| crystal | case | method | result |
|---|---|---|---|
| first intermediate in the cleavage of the Si–O bond of the SiO2 cluster model Si(OH)3-OSi(OH)3 by H3PO4 in aqueous solution | 2 further explicit waters, etchant at 1 mol/L, associative path; at this point: adduct | B3LYP-D4/C-PCM | Si-O distance (bond to the leaving group) 1.665 Å |
| first intermediate in the aqueous cleavage of the Si-O bond of SiF3-OTi(OH)3 (a cluster model of a silicate of Ti) by F⁻ | 3 further explicit waters, etchant at 1 mol/L, associative path; at this point: adduct | B3LYP-D4/C-PCM | Si-O distance (bond to the leaving group) 1.637 Å |
| the second intermediate in the aqueous cleavage of the Si-O bond of Si(NH2)3-OSiH3 (a cluster model of silicon oxynitride) by H2F3⁻ | 3 further explicit waters, etchant at 1 mol/L, associative path; at this point: adduct | B3LYP-D4/C-PCM | Si-O distance (bond to the leaving group) 1.656 Å; Si-F distance (new bond) 1.708 Å; angle between the new bond and the bond to the leaving group 93 degrees |